Calculated properties

Q: What does r2SCAN meta-GGA give for La₃Pd₂Zn₂Si₄ (Immm)?
A: The position of the reflectivity dip is 390 nm and the reflectance at the local minimum of the reflection spectrum is 36 %.

Q: What does r2SCAN meta-GGA give for W₃Mn (Pm-3n)?
A: The mean atomic spin moment of manganese including its induced spin density is 2.5 μB.

Task: estimate the r2SCAN meta-GGA result for PdPtGa4 (P4/mmm).
Answer: real permittivity ε′ at 633 nm -14 and imaginary part of the dielectric constant at a wavelength of 633 nm 6.5

Task: estimate the r2SCAN meta-GGA result for BaMg₂Ag₄Al (R-3m).
Answer: Vzz(Ba) -5.38 ×10²¹ V/m², η of the EFG at Ba 0.00, Ba quadrupolar coupling constant CQ (absolute value) 30.7 MHz, highest-frequency Ba NQR line 15.4 MHz, Vzz(Mg) 0.71 ×10²¹ V/m² and η of the EFG at Mg 0.00

Task: estimate the r²SCAN+U+rVV10 result for BaMnGe₂Cl₈ (P-1).
Answer: minimum Ge–Cl interatomic distance 2.31 Å, minimum Mn–Cl interatomic distance 2.46 Å and minimum Ba–Cl interatomic distance 3.09 Å

Q: What does GW (G₀W₀@r²SCAN) give for Ca₂Hf₃O₈ (C2/m)?
A: The calculated Eg is 6.64 eV.

Task: estimate the r²SCAN+rVV10 result for La₅PdSe₄ (I4/mmm).
Answer: mean atoms-in-molecules (AIM) charge on La 1.53 e, mean atoms-in-molecules (AIM) charge on Pd -1.62 e and mean atoms-in-molecules (AIM) charge on Se -1.51 e

Task: estimate the r2SCAN meta-GGA result for Sr₂AgSn₃ (Cm).
Answer: ΔHf -0.53 eV atom⁻¹